Simulation summary

crystal  symmetry  system  theory  density of states N(E) averaged over approximately EF ± 0.4 eV [states/eV per atom]  largest single-site spin moment (m_max) [μ_B]  energy referenced to the state obtained from a ferromagnetic (FM) initial guess [meV per Cr atom]
CrAu6In  No. 123  alternating spin-up and spin-down (001) planes  PBEsol  0.382  3.575  -66.16